{"compound": "Gd8Rh5C12", "space_group": "C2/m", "method": "DFT-r2SCAN", "Gd-5d N(EF) per eV per Gd atom": 0.28, "Gd-4f N(EF) per eV per Gd atom": 0.028, "Rh-4d N(EF) per eV per Rh atom": 0.24, "C-2p N(EF) per eV per C atom": 0.12}
{"compound": "Y5Zr", "space_group": "Cmmm", "method": "DFT-r2SCAN", "Y-4d N(EF) per eV per Y atom": 0.71, "Zr-4d N(EF) per eV per Zr atom": 1.04}
{"compound": "Y2Rh2Zn", "space_group": "Immm", "method": "DFT-r2SCAN", "Y-4d N(EF) per eV per Y atom": 0.55, "Rh-4d N(EF) per eV per Rh atom": 0.30, "Zn-3d N(EF) per eV per Zn atom": 0.012}
{"compound": "Ba2In5Sn3", "space_group": "Ibam", "method": "DFT-r2SCAN", "Ba-5d N(EF) per eV per Ba atom": 0.32, "In-5s N(EF) per eV per In atom": 0.083, "In-5p N(EF) per eV per In atom": 0.26, "Sn-5s N(EF) per eV per Sn atom": 0.061, "Sn-5p N(EF) per eV per Sn atom": 0.26}
{"compound": "Sc3RuZn2", "space_group": "P4/mmm", "method": "DFT-r2SCAN", "Sc-3d N(EF) per eV per Sc atom": 0.73, "Ru-4d N(EF) per eV per Ru atom": 0.23, "Zn-3d N(EF) per eV per Zn atom": 0.016}
{"compound": "Y5Br8", "space_group": "C2/m", "method": "r2SCAN+rVV10", "Y-4d N(EF) per eV per Y atom": 0.61, "Br-4p N(EF) per eV per Br atom": 0.024}
{"compound": "CaLa6Se8", "space_group": "Fm-3m", "method": "r2SCAN+rVV10", "Ca-3d N(EF) per eV per Ca atom": 0.069, "La-5d N(EF) per eV per La atom": 0.53, "La-4f N(EF) per eV per La atom": 0.12, "Se-4p N(EF) per eV per Se atom": 0.036}
{"compound": "La6Ir3As", "space_group": "P21/m", "method": "DFT-r2SCAN", "La-5d N(EF) per eV per La atom": 0.61, "La-4f N(EF) per eV per La atom": 0.058, "Ir-5d N(EF) per eV per Ir atom": 0.10, "As-4s N(EF) per eV per As atom": 0.010, "As-4p N(EF) per eV per As atom": 0.16}
{"compound": "CePtGa", "space_group": "Pnma", "method": "DFT-r2SCAN", "Ce-5d N(EF) per eV per Ce atom": 0.51, "Ce-4f N(EF) per eV per Ce atom": 1.68, "Pt-5d N(EF) per eV per Pt atom": 0.14, "Ga-4s N(EF) per eV per Ga atom": 0.035, "Ga-4p N(EF) per eV per Ga atom": 0.43}
{"compound": "Rh4ZnB3", "space_group": "Pmmm", "method": "DFT-r2SCAN", "Rh-4d N(EF) per eV per Rh atom": 0.36, "Zn-3d N(EF) per eV per Zn atom": 0.009, "B-2p N(EF) per eV per B atom": 0.14}
{"compound": "HfV2Ru5B2", "space_group": "P4/mbm", "method": "DFT-r2SCAN", "Hf-5d N(EF) per eV per Hf atom": 0.096, "V-3d N(EF) per eV per V atom": 0.42, "Ru-4d N(EF) per eV per Ru atom": 0.24, "B-2p N(EF) per eV per B atom": 0.067}
{"compound": "Ba5Rh", "space_group": "Pmma", "method": "DFT-r2SCAN", "Ba-5d N(EF) per eV per Ba atom": 0.71, "Rh-4d N(EF) per eV per Rh atom": 0.22}
{"compound": "HfZrCo", "space_group": "Ima2", "method": "DFT-r2SCAN", "Hf-5d N(EF) per eV per Hf atom": 0.68, "Zr-4d N(EF) per eV per Zr atom": 0.75, "Co-3d N(EF) per eV per Co atom": 0.50}
{"compound": "AgMgSnSe4", "space_group": "Imma", "method": "r2SCAN+rVV10", "Ag-4d N(EF) per eV per Ag atom": 0.35, "Sn-5s N(EF) per eV per Sn atom": 0.016, "Sn-5p N(EF) per eV per Sn atom": 0.033, "Se-4p N(EF) per eV per Se atom": 0.47}
{"compound": "MgAg4Zn2", "space_group": "I4/mmm", "method": "DFT-r2SCAN", "Ag-4d N(EF) per eV per Ag atom": 0.038, "Zn-3d N(EF) per eV per Zn atom": 0.006}
{"compound": "ZrTaPd14", "space_group": "P4/mmm", "method": "DFT-r2SCAN", "Zr-4d N(EF) per eV per Zr atom": 0.47, "Ta-5d N(EF) per eV per Ta atom": 0.69, "Pd-4d N(EF) per eV per Pd atom": 0.68}
{"compound": "Y2Rh3IrGe4", "space_group": "P-4m2", "method": "DFT-r2SCAN", "Y-4d N(EF) per eV per Y atom": 0.66, "Rh-4d N(EF) per eV per Rh atom": 0.48, "Ir-5d N(EF) per eV per Ir atom": 0.38, "Ge-4s N(EF) per eV per Ge atom": 0.022, "Ge-4p N(EF) per eV per Ge atom": 0.23}
{"compound": "ScRhPtCu", "space_group": "F-43m", "method": "DFT-r2SCAN", "Sc-3d N(EF) per eV per Sc atom": 0.36, "Rh-4d N(EF) per eV per Rh atom": 0.63, "Pt-5d N(EF) per eV per Pt atom": 0.25, "Cu-3d N(EF) per eV per Cu atom": 0.19}
{"compound": "Ca2CoPt4Ge3", "space_group": "P-4m2", "method": "DFT-r2SCAN", "Ca-3d N(EF) per eV per Ca atom": 0.27, "Co-3d N(EF) per eV per Co atom": 0.73, "Pt-5d N(EF) per eV per Pt atom": 0.50, "Ge-4s N(EF) per eV per Ge atom": 0.032, "Ge-4p N(EF) per eV per Ge atom": 0.49}
{"compound": "ScNi4Pt", "space_group": "F-43m", "method": "DFT-r2SCAN", "Sc-3d N(EF) per eV per Sc atom": 0.42, "Ni-3d N(EF) per eV per Ni atom": 1.04, "Pt-5d N(EF) per eV per Pt atom": 0.57}
{"compound": "Ba2MgPt2", "space_group": "Ibam", "method": "DFT-r2SCAN", "Ba-5d N(EF) per eV per Ba atom": 0.50, "Pt-5d N(EF) per eV per Pt atom": 0.094}
{"compound": "AgAu6Zn5", "space_group": "Cmmm", "method": "DFT-r2SCAN", "Ag-4d N(EF) per eV per Ag atom": 0.042, "Au-5d N(EF) per eV per Au atom": 0.054, "Zn-3d N(EF) per eV per Zn atom": 0.005}
{"compound": "BaRh2In5", "space_group": "Immm", "method": "DFT-r2SCAN", "Ba-5d N(EF) per eV per Ba atom": 0.43, "Rh-4d N(EF) per eV per Rh atom": 0.58, "In-5s N(EF) per eV per In atom": 0.045, "In-5p N(EF) per eV per In atom": 0.39}
{"compound": "BaY5Zn6", "space_group": "Cmmm", "method": "DFT-r2SCAN", "Ba-5d N(EF) per eV per Ba atom": 0.82, "Y-4d N(EF) per eV per Y atom": 1.06, "Zn-3d N(EF) per eV per Zn atom": 0.013}